First-principles data

DD-RSH-CAM predicts that a W-on-Hf substitution (W_{Hf}) in ordered Hf0.5Zr0.5O2 [P-1] (alloy with ordered site occupancies) (remark: spin-orbit coupling matters here, and is left out; less sure for a partly filled d or f shell) has a (+2/+1) CTL above the VBM of 3.43 eV, a (+2/+1) CTL below the CBM of 3.09 eV, a (+1/0) CTL above the VBM of 4.00 eV, a donor ionization energy (+1/0) of 2.52 eV, an acceptor ionization energy (0/-1) of 5.92 eV and a (0/-1) CTL below the CBM of 0.59 eV. rev-vdW-DF2//r2SCAN+rVV10 predicts that SiH3(NMe2) adsorbed on chlorinated rutile TiO2(110), with 2.6 terminal Cl and 2.6 bridging Cl per nm² (molecular adsorption, coverage 0.87 nm⁻²) (remark: not checked against measurements; depends on the slab's thickness; at best metastable, as a reacted form is lower in r2SCAN+rVV10) has a binding energy to the surface (negative if bound) of -0.83 eV. r2SCAN meta-GGA predicts that an In atom (neighbours O at 2.05, 2.09, 2.17, 2.17 and 2.28 Å; nearest metal In at 2.92 Å; 2.22 Å from the defect) at an O vacancy (charge +1; the missing O was bonded to 3 In; nearest metals In at 2.0 Å, In at 2.2 Å, In at 2.8 Å, Ga at 3.3 Å and Ga at 3.9 Å) in amorphous mixed oxide of indium, gallium and zinc in the atomic proportions 1:2:1 (remark: not checked against measurements; a learned potential made the glass; this method's Ga and In couplings were 30 to 70% too small in two measured radicals; the isotropic part lacks core polarization; this form is never the stable one in HSE06) has an isotropic part of the ¹¹⁵In hyperfine tensor of 1029 MHz, a ¹¹⁵In hyperfine interaction along the principal axis of weakest coupling of 979 MHz, a middle eigenvalue of the In-115 hyperfine matrix (ordered by magnitude) of 982 MHz and a ¹¹⁵In A-tensor principal value (largest by absolute value) of 1127 MHz. r2SCAN meta-GGA predicts that phosphorus substituted for titanium at the (011) twin boundary in C54-structured TiSi2 (1.13 nm² of boundary area per solute atom, cell axes in order of increasing length a, b, c) (remark: not checked against measurements) has a ΔE_seg for the lowest-energy segregation site, bulk TiSi2 substitutional reference (negative = attractive) of -0.84 eV.